RbLiCdSeS [C2221] by DFT (LDA) (remark: doubtful: it includes the strain energy of another functional's geometry) → formation energy from the elements -1.08 eV per atom